LDA gives HfZrTaTe₄Se₂ in Cm, No. 8 (remark: doubtful: it includes the strain energy of another functional's geometry) an energy of mixing ΔE_mix (reference states: HfZrTaTe₆ and HfZrTaSe₆, both in space group Cm) of -0.353 meV per atom.